{"compound": "GaCdCuS3(010) surface", "space_group": "Cm", "system": "7.7 Å film", "method": "HSE12s", "calculated band-gap energy [eV]": 2.6}